Calculations on InEt3 adsorbed on α-cristobalite SiO2(101) with 4.9 single silanols per nm² (adsorbed as the whole molecule, 0.61 per square nanometre) with r2SCAN+rVV10 yield a shortest In-O bond length between adsorbate and surface of 2.40 Å and a largest Δr(In–C) upon adsorption of 0.026 Å.

Calculations on (3-dimethylaminopropyl)dimethylindium adsorbed on amorphous InGaZnO4 with 6.9 OH per nm² (adsorbed as the whole molecule, 0.86 per square nanometre) with r2SCAN+rVV10 (remark: partly dissociated, with a bond stretched by over 18%; one small patch, and a learned potential made the glass; the surface is metastable, as it has a lower form; a bond of the surface opens) yield a shortest In-O bond length between adsorbate and surface of 2.25 Å, a shortest N-Zn bond length between adsorbate and surface of 2.14 Å, a largest Δr(In–N) upon adsorption of 2.830 Å, a largest Δr(C–N) upon adsorption of 0.022 Å and a largest Δr(In–C) upon adsorption of 0.020 Å.

With r2SCAN+rVV10, we obtain for InBr₃/hydroxylated α-Al₂O₃(0001), bridging OH density 15.3 nm⁻² (adsorbed as the whole molecule, 0.73 per square nanometre) a shortest In-O bond length between adsorbate and surface of 2.26 Å, a shortest donor-H-to-acceptor distance in O-H···Br hydrogen bonds from the surface of 2.21 Å and a largest Δr(Br–In) upon adsorption of 0.161 Å.

Calculations on InMe3 adsorbed on Mo(110), with half a layer of O in threefold hollows (2×1) (adsorbed as the whole molecule, 0.89 per square nanometre) with rev-vdW-DF2 (remark: at best metastable, as a reacted form is lower in r2SCAN+rVV10) yield a shortest In-O bond length between adsorbate and surface of 2.48 Å.

Calculations on InMe3 adsorbed on Ge(100)-(2×1), with one OH and one H on each dimer, and every OH on the same side of the row (adsorbed as the whole molecule, 0.78 per square nanometre) with r2SCAN+rVV10 (remark: at best metastable, as a reacted form is lower in r2SCAN+rVV10) yield a shortest In-O bond length between adsorbate and surface of 2.31 Å and a largest Δr(In–C) upon adsorption of 0.033 Å.

Calculations on InMe3 adsorbed on hydroxylated anatase TiO2(001), with 4.7 terminal OH per nm² (coverage 0.78 per nm², intact) with r2SCAN+rVV10 (remark: the real surface's reconstruction is left out) yield a shortest In-O bond length between adsorbate and surface of 2.35 Å and a largest Δr(In–C) upon adsorption of 0.018 Å.